At the PBE+D3(BJ) level, Zn2AsBr [R3m] shows a lowest zone-center optical phonon frequency (negative if imaginary) of 39.36 1/cm.